DFT results

monoclinic PuNd2Ca3N6 [C2/m, #12] was studied in r²SCAN (remark: 4f levels left out), where its energy above the convex hull equals 27 meV atom⁻¹, its mass per unit volume equals 6.54 g/cc and its net magnetic moment excluding 4f moments equals 2 μB per formula unit.

Within r²SCAN, tetragonal AlZnBa6 [I4/mmm, #139] is found to have a n(Ba 5p) per atom summed over filled states of 6.0, an occupied Ba 5p band center relative to the Fermi level of -14.52 eV, a n(Zn 3d) per atom summed over filled states of 10, an occupied Zn 3d band center relative to the Fermi level of -7.24 eV, a n(Al 3p) per atom summed over filled states of 3.3 and an occupied Al 3p band center relative to the Fermi level of -0.89 eV.